crystal, symmetry, case, theory, remark, result
ZrTi2Pt3Si3, P3m1, -1% biaxial strain in the (0001) plane, DFT (PBEsol), -, average volume per atom 17.1 Å³ per atom
LaY3Ge2Mo2O16, C2, (010) plane strained biaxially by +3%, DFT (r2SCAN), -, maximum first-shell bond length around germanium 1.805 angstrom; εzz (z normal to the (010) plane) -2.342 %
Be2Zn5S7, R3m, (0001) plane strained biaxially by +3%, DFT (r2SCAN), -, calculated lowest direct bandgap 3.045 eV
Sc3RhGaAl2SnGe, Ima2, -, DFT (r2SCAN), -, D_calc 5.570 g/cm³; mean nearest-neighbour (NN) spacing 2.660 angstrom; cell length a 8.242 angstrom; b lattice parameter 11.75 angstrom; c lattice constant 6.807 angstrom
YSc2InN, P4/mmm, -, hybrid DFT (HSE06), doubtful: it includes the strain energy of another functional's geometry, formation energy from the elements -1.19 eV/atom
Sn3PtS7Te, R3m, -, vdW-DF-C09, -, calculated lowest direct bandgap 0.404 eV
BeMg3S2Se2, R3m, (10-10) plane strained biaxially by -1.5%, rSCAN, -, effective mass of electrons 0.27 m_e
Na6CdSn2, C2/m, -3% biaxial strain in the (100) plane, DFT (PBEsol), -, average volume per atom 27.3 Å³ per atom
Rb2SrF2I2, I4/mmm, -, DFT (r2SCAN), -, lowest optical-branch frequency at the BZ center (negative for an imaginary mode) 30.38 cm^-1
NaLiGaSbS4, P2/m, on the lattice of NaLiScSbS4, revPBE0, -, calculated lowest direct bandgap 2.412 eV
Ta2WMo6, C2/m, +2% uniaxial strain parallel to [001], MACE-MPA-0 (machine-learned potential), -, average volume per atom 16.4 Å³ per atom
ThSnSe3, P2_1/m, -, DFT (r2SCAN), -, D_calc 6.808 g/cm³; mean nearest-neighbour (NN) spacing 2.865 angstrom; cell length a 8.334 angstrom; b lattice parameter 4.148 angstrom; c lattice constant 8.969 angstrom; conventional unit-cell parameter β 112.4 degrees
HfTiMoCo, P4mm, -, DFT (r2SCAN), doubtful, largest on-site spin moment 1.142 μ_B
SrCaAg2O4, C2/c, -, SevenNet-0+D3(BJ) (machine-learned potential), -, "speed of sound (shear waves, polycrystal) 2.442 km s⁻¹; Debye temperature ΘD from the average sound velocity 335.6 K"
C18H14N2S4, P2_1/c, (100) plane strained biaxially by -1%, r²SCAN+D4, -, calculated lowest direct bandgap 2.543 eV
CaVNO2, I4/mcm, in the unit cell of CaTaNO2, DFT (r2SCAN), -, density of electronic states g(E) within roughly 0.2 eV on either side of the Fermi level 0.212 states/eV per atom